Simulation summary

compound & space group & case & experiment & theory & result \\
\hline
rhombohedral Ge10Si7 & #166 & - & - & hybrid DFT (HSE06) & volume 24.9 Å³/atom \\
HoAl3 & R-3m & - & HoAl3 (cubic, Pm-3m): density 5.324 g/cm³ (X-ray density) & DFT (r2SCAN) & density 5.42 g/cm³; energy above competing phases -18 meV/atom; states at Fermi level 0.27 per eV per atom \\
cubic AgS2 & #205 & - & - & r²SCAN+rVV10 & bulk modulus 71 GPa \\
tetragonal KB5C(1 0 0) surface & #99 & - & - & DFT (r2SCAN) & surface energy 2.50 J/m2 \\
monoclinic Ag2In2SiS6 & #9 & - & optical gap 2.06 eV (single crystal, 200 K) & an optimally tuned hybrid with spin-orbit coupling & calculated band gap 2.49 eV \\
monoclinic AlNbTe2Br5 & #12 & H in an interstitial position & - & r²SCAN+rVV10, against HSE06's band edges & defect's donor level, below the conduction-band bottom 1.14 eV; defect's acceptor level, above the valence-band top 0.20 eV; defect's deepest level, from the nearer band edge 0.20 eV; formation energy of interstitial H⁺ at the valence-band top 1.15 eV \\
monoclinic Mn2Cr(BO3)3 & #15 & - & - & hybrid DFT (HSE06) & net magnetic moment 0.33 μB/atom \\
triclinic CuGa2O3(OH) & #1 & - & - & r²SCAN+D4 & density 4.76 g/cm³; energy above competing phases 185 meV/atom \\
monoclinic CsK2Sc9Te12 & #12 & - & - & r²SCAN+rVV10 & density 5.12 g/cm³; energy above competing phases 46 meV/atom; cohesive energy 4.32 eV/atom; states at Fermi level 0.48 per eV per atom \\
orthorhombic Ca3MgS4 & #65 & put: donor, on: cation, density: saturated, kelvin: 300, level: hse06-edges & - & py-sc-fermi, on r²SCAN's energies with HSE06's band edges & log10 of the free electrons per cm³ at 300 K 17.3; log10 of the dissolved donor atoms per cm³ 18.9; Fermi level at 300 K, below the conduction-band bottom 0.12 eV \\
orthorhombic Ga2Ge2S5 & #33 & start: r²SCAN & - & GW (G0W0 from r²SCAN) & calculated band gap 3.09 eV \\
trigonal gallium monoselenide & #164 & - & GaSe (hexagonal): band gap 2.03 eV (298 K) & hybrid DFT (HSE06) & calculated band gap 1.63 eV \\